Simulation summary

PBE run on hexagonal NbMoN2 in P-6m2, #187 finished: lattice constant a = 2.959 Å, lattice constant c = 5.503 Å
PBEsol run on GeSb2SeTe3, bromine on the selenium site in a sheet, 1 in every 4 substituted (remark: doubtful) finished: work function = 4.89 eV
PET-OMat-S (machine-learned potential) run on tetragonal Mg3H2Cl4 in I4/mmm, #139 (remark: without LO-TO splitting) finished: highest zone-center phonon = 1612 cm⁻¹
LDA run on orthorhombic ordered Sn0.75Ge0.25O2 in Cmmm, #65, antimony on the tin site (site 2 of 2), 1 in every 6 substituted finished: calculated gap between filled and empty levels = 0.000 eV
PBEsol run on W6C5 in C2/m, (010) surface, 13.7 Å film finished: mean distance to the nearest neighbour = 2.122 Å, distance between the film's outermost nuclei = 12.25 Å, shortest distance between two atoms = 2.029 Å
PBEsol run on tetragonal Fe2ZrSi2 in I4/mmm, #139 finished: density of states within about 0.2 eV of the Fermi level = 0.811 states/eV per atom
vdW-DF2 run on NaTl in Pm-3m, (110) surface, 13.6 Å film finished: work function = 2.75 eV
PW91 run on HfTiV2O8 in C222 (remark: doubtful: it includes the strain energy of another functional's geometry) finished: formation energy = -2.85 eV per atom